According to r²SCAN, Al3In4As2Sb5 (R3m, No. 160) (uniaxial strain ∥ [0001]: +3%) has a lowest zone-centre optic mode frequency (negative when imaginary) of 24.20 1/cm.